First-principles data

near-interfacial V_O defect with one N atom added, a-ZrO2 on a-Al2O3, 0.1 Å into the a-Al2O3 from interface 1 | TASK (remark: one site in one model; a metastable level in HSE06; the defect moves or rebonds away from this site; includes a wider rearrangement of the stack; its depth differs with its charge; the same calculation in HSE06 missed its lab check) | trap energy ET − EV for the +3/+2 transition, with respect to the a-ZrO2 valence band: 0.64 eV | trap energy ET − EV for the +2/+1 transition, with respect to the a-ZrO2 valence band: 1.16 eV